reaction Rh(Me-amd)(CO)2* + H* → Rh(CO)2* + HMe-amd* on Rh(111) precovered with 10.2 H per nm², 1.57 nm² cell, HMe-amd: N,N'-dimethylacetamidine, Me-amd: N,N'-dimethylacetamidinate
functional: harmonic transition-state theory on RPBE//rev-vdW-DF2
remark: a ligand is bound by another atom than usual; the barrier may be far too high, as the path may not begin at the reactant's lowest pose; DFT didn't follow the whole path; may be too fast, as any rise to the separated fragments isn't counted
log10 of the forward rate constant in s⁻¹ (200 °C, per site at unit coverages): 5.5
log10 of the forward rate constant in s⁻¹ (300 °C, per site at unit coverages): 7.0
log10 of the forward rate constant in s⁻¹ (400 °C, per site at unit coverages): 8.1

the reaction Al(N(CH3)2)2F* → Al(N(CH3)2)2* + F* on Al-terminated D023-ZrAl3(110)
functional: harmonic transition-state theory on rev-vdW-DF2
remark: this method missed its lab check on barriers
log10 of the forward rate constant in s⁻¹ (200 °C): 7.3
log10 of the forward rate constant in s⁻¹ (300 °C): 8.3
log10 of the forward rate constant in s⁻¹ (400 °C): 9.1
log10 of the backward rate constant in s⁻¹ (300 °C, per site at unit coverages): 10.3
log10 of the reaction probability per collision from the gas (300 °C): 0.0

cleavage of hydrogen from surface-bound CH3CHO, with CH3CO and H both staying adsorbed, on NiAl(100) terminated by aluminum
functional: harmonic transition-state theory on RPBE//rev-vdW-DF2
log10 of the forward rate constant in s⁻¹ (200 °C): 8.7
log10 of the forward rate constant in s⁻¹ (300 °C): 9.5
log10 of the forward rate constant in s⁻¹ (400 °C): 10.1
log10 of the backward rate constant in s⁻¹ (300 °C, per site at unit coverages): 6.1
log10 of the reaction probability per collision from the gas (300 °C): 0.0

Al(CH3)3* → Al(CH3)2* + CH3* on Ru(0001) precovered with 5.9 Cl atoms/nm², 1.02 nm² cell
functional: harmonic transition-state theory on optB88-vdW//rev-vdW-DF2
remark: the same calculation in rev-vdW-DF2 missed its lab check on clean surfaces' barriers; may be too fast, as any rise to the separated fragments isn't counted
log10 of the forward rate constant in s⁻¹ (200 °C): 11.5
log10 of the forward rate constant in s⁻¹ (300 °C): 11.8
log10 of the forward rate constant in s⁻¹ (400 °C): 11.9
log10 of the reaction probability per collision from the gas (300 °C, if the layer doesn't block it): 0.0

reaction Cu(P(CH3)3)(Cp)* → Cu(P(CH3)3)* + (Cp)* on Al-terminated θ-CuAl2(001) precovered with 15.9 Al per nm², 1.83 nm² cell
functional: harmonic transition-state theory on optB88-vdW//rev-vdW-DF2
remark: the same calculation in rev-vdW-DF2 missed its lab check on clean surfaces' barriers; an adsorbed state may be short-lived; the saddle has no imaginary mode on a rigid slab; the saddle is mainly another motion than the bond's breaking; may be too fast, as any rise to the separated fragments isn't counted
log10 of the forward rate constant in s⁻¹ (200 °C): 10.4
log10 of the forward rate constant in s⁻¹ (300 °C): 10.8
log10 of the forward rate constant in s⁻¹ (400 °C): 11.0

acac loss from adsorbed Ir(acac)(CO)2, giving Ir(CO)2* and acac*, over Ir(111) at a precoverage of 5.0 C2H5 per nm², 1.61 nm² cell, acac: acetylacetonate
functional: harmonic transition-state theory on rev-vdW-DF2
remark: this method missed its lab check on clean surfaces' barriers; DFT didn't follow the whole path; may be too fast, as any rise to the separated fragments isn't counted
log10 of the forward rate constant in s⁻¹ (200 °C): -21.4
log10 of the forward rate constant in s⁻¹ (300 °C): -15.6
log10 of the forward rate constant in s⁻¹ (400 °C): -11.6
log10 of the reaction probability per collision from the gas (300 °C, if the layer doesn't block it): -23.3

reaction MoHCp(CO)3* → MoH(cyclo[CCHCHCHCH])(CO)3* + H* on Mo(110) precovered with 9.1 CO per nm², 1.75 nm² cell
functional: harmonic transition-state theory on rev-vdW-DF2
remark: this method missed its lab check on clean surfaces' barriers; the barrier may be too high, as the path starts above the reactants' lowest state; a lower path, on which other bonds change too, may exist; may be too fast, as any rise to the separated fragments isn't counted
log10 of the forward rate constant in s⁻¹ (200 °C): -15.6
log10 of the forward rate constant in s⁻¹ (300 °C): -10.5
log10 of the forward rate constant in s⁻¹ (400 °C): -6.9

reaction Al(CH3)2ClF* + RuF4* → Ru(CH3)F4* + Al(CH3)ClF* on the Al/Ru-terminated RuAl(110) surface
functional: harmonic transition-state theory on r²SCAN+rVV10//rev-vdW-DF2
remark: the same calculation in rev-vdW-DF2 missed its lab check on barriers; an adsorbate has partly split; the energy of spin polarization is rev-vdW-DF2's; only an estimate, as no saddle converged; the slab's lower magnetic state isn't used; further bonds break past the saddle
log10 of the forward rate constant in s⁻¹ (200 °C, per site at unit coverages): 2.0
log10 of the forward rate constant in s⁻¹ (300 °C, per site at unit coverages): 4.0
log10 of the forward rate constant in s⁻¹ (400 °C, per site at unit coverages): 5.5

reaction Co(tmeda)Cl* → Co(tmeda)* + Cl* on Co/Si-terminated CoSi2(110), tmeda: tetramethylethylenediamine
functional: harmonic transition-state theory on optB88-vdW//rev-vdW-DF2
remark: the same calculation in rev-vdW-DF2 missed its lab check on barriers; only an estimate, as no saddle converged
log10 of the forward rate constant in s⁻¹ (200 °C): 10.9
log10 of the forward rate constant in s⁻¹ (300 °C): 11.2
log10 of the forward rate constant in s⁻¹ (400 °C): 11.4
log10 of the backward rate constant in s⁻¹ (300 °C, per site at unit coverages): 7.1

IrCl(CO)3* → IrCl(CO)2* + CO* on H-precovered (7.8 nm⁻²) Al/Ir-terminated IrAl(110), 1.02 nm² cell
functional: harmonic transition-state theory on r²SCAN+rVV10//rev-vdW-DF2
remark: the same calculation in rev-vdW-DF2 missed its lab check on clean surfaces' barriers; a bond is so stretched that an adsorbate may be little more than its pieces; an adsorbed state may be short-lived; the layer rearranges into a higher form than its reference, and a lower one may exist; may be too fast, as any rise to the separated fragments isn't counted; further bonds break past the saddle
log10 of the forward rate constant in s⁻¹ (200 °C): 6.4
log10 of the forward rate constant in s⁻¹ (300 °C): 7.5
log10 of the forward rate constant in s⁻¹ (400 °C): 8.2

elementary step SiH4(ads) → SiH3(ads) + H(ads) on CsCl-structured RuSi(110) terminated by both Ru and Si, at a trimethylenemethane precoverage of 2.1 nm⁻², 0.97 nm² cell, tmm: trimethylenemethane
functional: harmonic transition-state theory on optB88-vdW//rev-vdW-DF2
remark: the same calculation in rev-vdW-DF2 missed its lab check on clean surfaces' barriers; it may split as it lands
log10 of the forward rate constant in s⁻¹ (200 °C): 10.7
log10 of the forward rate constant in s⁻¹ (300 °C): 11.2
log10 of the forward rate constant in s⁻¹ (400 °C): 11.5

the reaction CH3C(C)NH* → CH3CNH* + C* on Pt(111)
functional: harmonic transition-state theory on r²SCAN+rVV10//rev-vdW-DF2
remark: the same calculation in rev-vdW-DF2 missed its lab check on barriers
log10 of the forward rate constant in s⁻¹ (200 °C): 3.6
log10 of the forward rate constant in s⁻¹ (300 °C): 5.3
log10 of the forward rate constant in s⁻¹ (400 °C): 6.4
log10 of the backward rate constant in s⁻¹ (300 °C, per site at unit coverages): 1.8